* As2CrP2 [P21/c]: DFT (PBE) highest spin magnetic moment among all atomic sites 2.060 μ_B
* Li3Cr3NiO8 (lithium chromium nickel oxide) [R-3m]: r2SCAN meta-GGA highest spin magnetic moment among all atomic sites 2.840 μ_B
* BaGd2Ta2O9 (barium gadolinium tantalum oxide) [Aea2]: PBE+U highest spin magnetic moment among all atomic sites 6.840 μ_B
* MnCoOS [Cm]: PBE+D2 highest spin magnetic moment among all atomic sites 3.614 μ_B